Computed values

| crystal | symmetry | system | theory | remark | isotropic part of the ¹⁷O hyperfine tensor [MHz] | anisotropic part b of the ¹⁷O hyperfine interaction (A∥ = a_iso + 2b) [MHz] | spin-up minus spin-down electron count in the atom's Voronoi cell [electrons] |
|---|---|---|---|---|---|---|---|
| monoclinic HfO2 | P21/c | C on O's site next to La on Hf's site, charge -2, spin 1/2, on the O site with 4 Hf at a mean 2.20 Å, about C1 symmetry, nucleus: O with 4 Hf at 2.09 to 2.34 Å, 2.65 Å from the atom with the most spin | DD-PBE0 on HSE06 geometries | - | -18.9 | -4.66 | 0.032 |
| monoclinic ZrO2 | P21/c | La on Zr's site next to Ta on Zr's site, charge +1, spin 1/2, about C1 symmetry, nucleus: O with 3 Zr at 2.06 to 2.16 Å, 2.79 Å from the atom with the most spin | DD-PBE0 on HSE06 geometries | a lower, rearranged state exists | -3.58 | -3.95 | 0.022 |